First-principles data

We ran ωB97M-V//ωB97X-D3(BJ) on gaseous SiH(NMe2) (name: (dimethylamido)hydridosilicon) (remark: not checked against measurements) and found that its first vertical ionization energy is 8.46 eV and its IP_ad is 8.10 eV.
We ran B2GP-PLYP-D3(BJ)//ωB97X-D3(BJ) on gaseous Si(SiMe3)F2 (name: difluoro(trimethylsilyl)silicon) (remark: not checked against measurements) and found that its first vertical ionization energy is 7.72 eV, its EA_vert is 0.83 eV, its AEA is 1.46 eV and its vertical photodetachment energy of the anion is 1.98 eV.
When gaseous Ir(MeCp) (name: (methylcyclopentadienyl)iridium) is calculated with B2GP-PLYP-D3(BJ)//ωB97X-D3(BJ) (remark: not checked against measurements), the first vertical ionization energy is 6.29 eV, the IP_ad is 6.13 eV, the EA_vert is 0.98 eV, the AEA is 1.11 eV and the vertical photodetachment energy of the anion is 1.21 eV.
When gaseous FeCpCl(CO) (name: carbonylchloro(cyclopentadienyl)iron) is calculated with PBE0-D3(BJ)//ωB97X-D3(BJ) (remark: not checked against measurements; a ground state's spin is unsure), the first vertical ionization energy is 7.70 eV, the IP_ad is 7.47 eV, the EA_vert is 1.30 eV, the AEA is 1.81 eV and the vertical photodetachment energy of the anion is 2.40 eV.
When gaseous InMe(OMe) (name: methoxo(methyl)indium) is calculated with B2GP-PLYP-D3(BJ)//ωB97X-D3(BJ) (remark: not checked against measurements), the first vertical ionization energy is 7.47 eV, the IP_ad is 6.54 eV, the EA_vert is 1.33 eV, the AEA is 1.70 eV and the vertical photodetachment energy of the anion is 2.00 eV.
We ran r²SCAN-D4//ωB97X-D3(BJ) on gaseous Si(OMe)3(OEt) (name: ethoxytrimethoxysilane) (remark: not checked against measurements) and found that its first vertical ionization energy is 9.27 eV and its IP_ad is 8.99 eV.
When gaseous MoOClBr (name: bromochlorooxomolybdenum) is calculated with B2GP-PLYP-D3(BJ)//ωB97X-D3(BJ) (remark: not checked against measurements), the first vertical ionization energy is 9.11 eV, the IP_ad is 8.86 eV, the EA_vert is 1.98 eV, the AEA is 2.10 eV and the vertical photodetachment energy of the anion is 2.14 eV.
We ran B2GP-PLYP-D3(BJ)//ωB97X-D3(BJ) on gaseous Pt(CO)2(NH3) (name: amminedicarbonylplatinum) (remark: not checked against measurements) and found that its first vertical ionization energy is 8.55 eV, its IP_ad is 7.60 eV, its adiabatic electron affinity (anion is a weakly bound complex of fragments) is 0.61 eV and its VDE (fragmented anion, loosely held together) is 1.13 eV.
When gaseous CF3COF (name: trifluoroacetyl fluoride) is calculated with B2GP-PLYP-D3(BJ)//ωB97X-D3(BJ), the first vertical ionization energy is 13.11 eV, the IP_ad is 12.28 eV and the AEA is 0.51 eV.
We ran B2GP-PLYP-D3(BJ)//ωB97X-D3(BJ) on gaseous SeEtCl (name: chloro(ethyl)selenium) (remark: not checked against measurements) and found that its first vertical ionization energy is 8.69 eV, its IP_ad is 8.61 eV, its EA_vert is 0.05 eV and its AEA is 1.46 eV.
We ran PBE0-D3(BJ)//ωB97X-D3(BJ) on gaseous AsF2 (name: arsenic difluoride) (remark: not checked against measurements) and found that its first vertical ionization energy is 9.32 eV, its IP_ad is 9.15 eV, its EA_vert is 0.87 eV, its AEA is 1.07 eV and its vertical photodetachment energy of the anion is 1.25 eV.
We ran B2GP-PLYP-D3(BJ)//ωB97X-D3(BJ) on gaseous SnH2I (name: dihydridoiodotin) (remark: not checked against measurements) and found that its first vertical ionization energy is 8.23 eV, its IP_ad is 7.50 eV and its AEA is 2.65 eV.
We ran CCSD(T)//ωB97X-D3(BJ) on gaseous SiEt2Cl2 (name: dichlorodiethylsilane) (remark: not checked against measurements) and found that its first vertical ionization energy is 10.47 eV and its IP_ad is 9.68 eV.
When gaseous MoO(OEt) (name: ethoxooxomolybdenum) is calculated with CCSD(T)//ωB97X-D3(BJ) (remark: not checked against measurements), the first vertical ionization energy is 7.71 eV, the IP_ad is 7.62 eV, the EA_vert is 0.92 eV, the AEA is 1.02 eV and the vertical photodetachment energy of the anion is 1.01 eV.
When gaseous WCl(NH2) (name: amidochlorotungsten) is calculated with ωB97M-V//ωB97X-D3(BJ) (remark: not checked against measurements; a ground state's spin is unsure), the first vertical ionization energy is 7.85 eV, the IP_ad is 7.28 eV, the EA_vert is 1.20 eV and the AEA is 1.38 eV.
We ran PBE0-D3(BJ)//ωB97X-D3(BJ) on gaseous Al(iPr)Cl (name: chloro(isopropyl)aluminium) (remark: not checked against measurements) and found that its first vertical ionization energy is 7.54 eV, its EA_vert is 1.07 eV, its AEA is 1.45 eV and its vertical photodetachment energy of the anion is 1.74 eV.